Formula & Space group & Theory & V/N [Å³/atom] \\
\hline
CuMnVS4 & P-42c & r²SCAN & 25.2 \\
Rb₂UBr₆ & I4/mmm & r2SCAN+rVV10 & 35.4 \\